DFT results

W (110), bare, reaction [C6H6N]* + HfI4 → I* + [C6H6N]HfI3* at a full inhibitor layer of aniline (bound by aniline → C6H6N* + ½ H2; 2.7 per nm²), 1.48 nm² periodic slab, gas held at 10 Pa by transition-state theory on r2SCAN+rVV10 (remark: not checked against measurements; from a constrained structure, not a true saddle; the product can fall back, so it assumes a further step that takes 1 s; the top may be a constrained point on the way into the layer; with estimated vibrations) → log10 of the net rate per site in s⁻¹ at 150 °C, ignoring competing reactions 4.0, log10 of the net rate per site in s⁻¹ at 250 °C, ignoring competing reactions 1.4, log10 of the net rate per site in s⁻¹ at 350 °C, ignoring competing reactions -1.1
bare Cu(111), reaction Hf(NMe2)4 → C8H23HfN4* + H* (by C-H scission; Hf(NMe2)4 = tetrakis(dimethylamido)hafnium) at a full inhibitor layer of octylphosphonic acid (bound by OctPO3H2 → PC8H18O3* + ½ H2; 5.4 per nm²), less one molecule per cell,, 1.48 nm² cell, gas at 10 Pa by transition-state theory on r2SCAN+rVV10 (remark: not checked against measurements; from a constrained structure, not a true saddle; the final products' energy is unknown; the inhibitors move aside, over an unknown barrier; the reference layer relaxed to a lower form; with estimated vibrations) → log10 of the net rate per site in s⁻¹ at 150 °C, ignoring competing reactions -54.4, log10 of the net rate per site in s⁻¹ at 250 °C, ignoring competing reactions -45.0, log10 of the net rate per site in s⁻¹ at 350 °C, ignoring competing reactions -38.6
amorphous HfO2 with a surface F density of 6.7 nm⁻², reaction HfCl4 → HfCl3* + Cl* at a full inhibitor layer of aniline (bound by aniline → aniline*; 3.3 per nm²), less one molecule per cell,, 1.19 nm² of surface per supercell by rev-vdW-DF2//r2SCAN+rVV10 (remark: not checked against measurements; a lower path may exist; one patch of a glass that a learned potential made; the slab has a lower form; the top may be a constrained point on the way into the layer; the top of the way in, as none of the reaction's own was located) → apparent activation energy relative to the separated reactants -0.51 eV, inhibitor-induced shift in transition-state energy (inhibited minus uninhibited surface, each at its best site) 0.40 eV
clean (100) surface of TiN, tricarbonyl(1,3-cyclohexadiene)ruthenium adsorbed on a full inhibitor layer of ethanol (bound by EtOH → C2H5O* + ½ H2; 6.7 per nm²), less one molecule per cell,, 1.78 nm² of surface per supercell by transition-state theory on rev-vdW-DF2//r2SCAN+rVV10 (remark: not checked against measurements; with estimated vibrations) → log10 of the first-order rate constant for molecular desorption in s⁻¹ at 150 °C 12.8
amorphous SiO2 with 4.1 OH per nm², reaction C4H7O2* + H2O → nPrCOOH + OH* at a full inhibitor layer of butanoic acid (bound by nPrCOOH + OH* → C4H7O2* + H2O; 3.4 per nm²), 1.45 nm² cell, gas at 10 Pa by transition-state theory on rev-vdW-DF2//r2SCAN+rVV10 (remark: r2SCAN+rVV10 missed its lab check on layers' densities and losses; a higher saddle may lie on the way; one patch of a glass that a learned potential made; the loss may only thin the layer; the slab has a lower form) → log10 of the net rate per site in s⁻¹ at 150 °C, ignoring competing reactions -5.3, log10 of the net rate per site in s⁻¹ at 250 °C, ignoring competing reactions -4.2, log10 of the net rate per site in s⁻¹ at 350 °C, ignoring competing reactions -3.5, log10 of the net rate per site in s⁻¹ at 450 °C, ignoring competing reactions -2.9
a-MoO3 with 4.1 OH/nm² (Mo native oxide model), reaction O-H* + Ru(EtCp)2 → O-Ru(EtCp)* + EtCpH (Ru(EtCp)2 = bis(ethylcyclopentadienyl)ruthenium) at a full inhibitor layer of bis(dimethylamino)dimethylsilane (bound by SiMe2(NMe2)2 + H* → SiC4H12N* + C2H7N; 2.0 per nm²), less one molecule per cell,, 1.46 nm² of surface per supercell by rev-vdW-DF2//r2SCAN+rVV10 (remark: not checked against measurements; one patch of a glass that a learned potential made) → reaction energy from the separated reactants to the adsorbed products -0.35 eV, ΔE_rxn (separated reactants → separated products) 0.96 eV
Mo (110), bare, reaction Al(iBu)3 → Al(iBu)2* + iBu* (Al(iBu)3 = triisobutylaluminium) at a full inhibitor layer of (dimethylamino)trimethylsilane (bound by SiMe3(NMe2) → SiC5H14N* + ½ H2; 2.0 per nm²), less one molecule per cell,, 1.54 nm² of surface per supercell by r2SCAN+rVV10 → transition-state Bader charge of the reacting Mo atom 0.10 e, transition-state Bader charge of the reacting Al atom 1.75 e, transition-state Bader charge of the reacting C atom -0.43 e
Ru (0001), bare, reaction Hf(NEtMe)4 → Hf(NEtMe)3* + NEtMe* (Hf(NEtMe)4 = tetrakis(ethylmethylamido)hafnium) at a full inhibitor layer of pyridine (bound by pyridine → pyridine*; 2.5 per nm²), 1.57 nm² periodic slab, gas held at 10 Pa by transition-state theory on r2SCAN+rVV10 (remark: not checked against measurements; an unconfirmed saddle; the inhibitors move aside, over an unknown barrier; with estimated vibrations) → log10 of the first-order rate constant for reaction of the adsorbed species, in s⁻¹, at 250 °C -1.5
a-Al2O3 with a surface OH coverage of 7.2 per nm², reaction O-H* + SiCl4 → O-SiCl3* + HCl, 1.11 nm² of surface per supercell by HSE06-D3(BJ)//r2SCAN+rVV10 (remark: r2SCAN+rVV10 missed its lab check on barriers; a lower path may exist; an adduct forms first, over the path's highest saddle; one patch of a glass that a learned potential made; other bonds change too; the slab has a lower form) → transition-state energy (relative to the separated reactants, after an earlier step) -0.85 eV
amorphous Si3N4 surface with 4.3 NH2 nm⁻² and 4.3 NH nm⁻², reaction N-H* + MoCp2H2 → N-MoH2(C5H5)* + CpH (MoCp2H2 = bis(cyclopentadienyl)dihydridomolybdenum) at a full inhibitor layer of acetic acid (bound by AcOH + NH2* → C2H3O2* + NH3; 4.3 per nm²), 1.16 nm² periodic slab, gas held at 10 Pa by transition-state theory on r2SCAN+rVV10 (remark: not checked against measurements; from a constrained structure, not a true saddle; its edge-sharing tetrahedra may be unusually reactive; one patch of a glass that a learned potential made; the slab has a lower form; with estimated vibrations) → log10 of the prefactor of the reaction from the adsorbed state in s⁻¹ at 250 °C 11.5, log10 of the first-order rate constant for reaction of the adsorbed species, in s⁻¹, at 250 °C -19.9
θ-TaN(0001), with a full layer of NH in the places of the next N, MoF6 adsorbed, 0.89 nm² cell by transition-state theory on optB88-vdW//r2SCAN+rVV10 (remark: not checked against measurements; includes a rearrangement of the surface; its electronic state is in doubt) → Arrhenius E_des for intact molecular desorption at 250 °C 1.35 eV, log10 of the first-order rate constant for molecular desorption in s⁻¹ at 150 °C 0.4, log10 of the first-order rate constant for molecular desorption in s⁻¹ at 250 °C 3.5, log10 of the first-order rate constant for molecular desorption in s⁻¹ at 350 °C 5.6, log10 of the first-order rate constant for molecular desorption in s⁻¹ at 450 °C 7.1
Ge(100)-(2×1):H with one H per dimer atom, reaction Ru(EtCp)2 → Ru(EtCp)* + EtCp* (with further changes of bonds; Ru(EtCp)2 = bis(ethylcyclopentadienyl)ruthenium), 1.28 nm² periodic slab, gas held at 10 Pa by transition-state theory on rev-vdW-DF2//r2SCAN+rVV10 (remark: this method missed its lab check on sticking probabilities; a lower path may exist; other bonds change too; with estimated vibrations) → log10 of the first-order rate constant for reaction of the adsorbed species, in s⁻¹, at 250 °C -14.9